* Si(100)-(2×1) slab fully H-capped at the dimers, one H per dimer atom, etch step (*Si)2(*SiH)SiH + HCl(g) → (*Si)2SiHCl + *SiH2 (HCl breaking the Si-Si dimer bond), 1.18 nm² cell: r²SCAN+rVV10 zero-point correction to the activation barrier (from the adsorbed state) -0.04 eV, zero-point correction to the transition-state energy (relative to the separated reactants) -0.02 eV, zero-point correction to the adsorption energy before reaction 0.01 eV, zero-point correction to the reaction energy (from the separated reactants to the product) 0.07 eV
* hydroxylated (0001) surface of α-quartz SiO2 with 9.7 geminal silanol groups nm⁻², etch step (*O)SiF3 + H2O(g) → *OH + SiF3(OH)(g) (H2O breaking the last Si-O back bond; once the site has reacted with 1 HF), 1.44 nm² cell: r²SCAN+rVV10 zero-point correction to the activation barrier (from the adsorbed state) -0.11 eV, zero-point correction to the transition-state energy (relative to the separated reactants) 0.01 eV, zero-point correction to the adsorption energy before reaction 0.11 eV, zero-point correction to the reaction energy (from the separated reactants to the separated products) 0.05 eV
* H-covered Si0.5Ge0.5(100) surface (2×1, 1 H on each dimer atom), etch step (*Ge)(*GeH)(*Si)SiH + H2O(g) → (*GeH)(*Si)SiH(OH) + *GeH (H2O breaking the Si-Ge back bond), at the Si that starts bonded to H at 1.49, Si at 2.36, Ge at 2.40 and Ge at 2.45 Å, whose 2.40 Å bond breaks, 1.22 nm² cell: r²SCAN+rVV10 (remark: one random arrangement of the alloy) zero-point correction to the activation barrier (from the adsorbed state) -0.05 eV, zero-point correction to the transition-state energy (relative to the separated reactants) 0.00 eV, zero-point correction to the adsorption energy before reaction 0.05 eV, zero-point correction to the reaction energy (from the separated reactants to the product) 0.00 eV